First-principles data

When the Pb_Cu defect in AlCdCuTe3 [No. 8] (sublattice concentration 1/6) is calculated with r2SCAN+rVV10 (remark: doubtful: it includes the strain energy of another functional's geometry), the energy of substitution is 1.55 eV.